DFT results

[harmonic transition-state theory on RPBE//rev-vdW-DF2] dissociation of adsorbed HCHO into adsorbed CH2 and O on CO-precovered Rh(111) (9.9 CO per nm²), 1.01 nm² surface supercell (remark: the reactant is unbound in this method, so this means little): log10 of the rate constant of the forward reaction in s⁻¹ at 200 °C = -6.2, log10 of the rate constant of the forward reaction in s⁻¹ at 300 °C = -3.0, log10 of the rate constant of the forward reaction in s⁻¹ at 400 °C = -0.8
[harmonic transition-state theory on RPBE//rev-vdW-DF2] *MoO2I2 → *MoOI2 + *O on Mo(110) predosed with oxygen to 10.7 atoms nm⁻², 1.12 nm² surface supercell (remark: the layer rearranges into a higher form than its reference, and a lower one may exist; it may split as it lands; the layer has a lower arrangement that the search missed; the barrier may be far too high, as the path may not begin at the reactant's lowest pose): log10 of the rate constant of the forward reaction in s⁻¹ at 200 °C = 7.4, log10 of the rate constant of the forward reaction in s⁻¹ at 300 °C = 8.3, log10 of the rate constant of the forward reaction in s⁻¹ at 400 °C = 8.9
[harmonic transition-state theory on rev-vdW-DF2] CO loss from adsorbed Ir(hfac)(CO)2, Ir(hfac)(CO)2* → Ir(hfac)(CO)* + CO*, on Ir(211) at an B precoverage of 2.2 nm⁻², 1.82 nm² cell, hfac: hexafluoroacetylacetonate (remark: this method missed its lab check on clean surfaces' barriers; may be too fast, as any rise to the separated fragments isn't counted): log10 of the rate constant of the forward reaction in s⁻¹ at 200 °C = 10.6, log10 of the rate constant of the forward reaction in s⁻¹ at 300 °C = 11.0, log10 of the rate constant of the forward reaction in s⁻¹ at 400 °C = 11.3, log10 of the reactive uptake coefficient per gas-surface collision at T = 300 °C = 0.0
[harmonic transition-state theory on RPBE//rev-vdW-DF2] conversion of adsorbed CH3OH to adsorbed CH2OH plus adsorbed hydrogen on Ru(10-15) covered beforehand by 2.2 TMM per nm², 1.35 nm² cell, tmm: trimethylenemethane (remark: the layer rearranges into a lower form than its reference; the layer has a lower arrangement that the search missed; the barrier may be far too high, as the path may not begin at the reactant's lowest pose; counts from the reactant's rearranged layer; the top may be too high, as its layer is in a higher form than the reactant's; the search may have missed a lower arrangement of the layer): log10 of the rate constant of the forward reaction in s⁻¹ at 200 °C = 7.0, log10 of the rate constant of the forward reaction in s⁻¹ at 300 °C = 7.8, log10 of the rate constant of the forward reaction in s⁻¹ at 400 °C = 8.3, log10(k_rev/s⁻¹) at 300 °C, per site at unit coverages = 5.7
[harmonic transition-state theory on r2SCAN+rVV10//rev-vdW-DF2] decomposition of chemisorbed or physisorbed CH3CCHC to surface-bound CH2CCHC and H on Al/Ru-terminated RuAl(110) (remark: the same calculation in rev-vdW-DF2 missed its lab check on barriers; the slab's lower magnetic state isn't used): log10 of the rate constant of the forward reaction in s⁻¹ at 200 °C = 10.5, log10 of the rate constant of the forward reaction in s⁻¹ at 300 °C = 10.9, log10 of the rate constant of the forward reaction in s⁻¹ at 400 °C = 11.1, log10(k_rev/s⁻¹) at 300 °C, per site at unit coverages = 8.1
[harmonic transition-state theory on r2SCAN+rVV10//rev-vdW-DF2] reaction Ni(tmeda)Cl2* → Ni(CH3N(CH2)CH2CH2N(CH3)CH3)Cl2* + H* on Al-terminated NiAl(100), tmeda: tetramethylethylenediamine (remark: the same calculation in rev-vdW-DF2 missed its lab check on barriers; the program warned about an electronic state; may be bound too weakly, as this method favours another spin; the barrier may be far too high, as the path may not begin at the reactant's lowest pose; it probably has a faster way to split): log10 of the rate constant of the forward reaction in s⁻¹ at 200 °C = -0.1, log10 of the rate constant of the forward reaction in s⁻¹ at 300 °C = 2.5, log10 of the rate constant of the forward reaction in s⁻¹ at 400 °C = 4.3, log10(k_rev/s⁻¹) at 300 °C, per site at unit coverages = -6.5, log10 of the reactive uptake coefficient per gas-surface collision at T = 300 °C = 0.0
[harmonic transition-state theory on RPBE//rev-vdW-DF2] the reaction Si3H8* → SiH3SiH2SiH2* + H* on Si-terminated tetragonal WSi2(112) precovered with 14.5 Si per nm², 1.24 nm² cell (remark: the surface itself rearranges; the layer rearranges into a lower form than its reference; an adsorbed state may be short-lived; the barrier may be far too high, as the path may not begin at the reactant's lowest pose; the search may have missed a lower arrangement of the layer; the reactant is unbound in this method, so this means little): log10 of the rate constant of the forward reaction in s⁻¹ at 200 °C = 5.6, log10 of the rate constant of the forward reaction in s⁻¹ at 300 °C = 6.6, log10 of the rate constant of the forward reaction in s⁻¹ at 400 °C = 7.4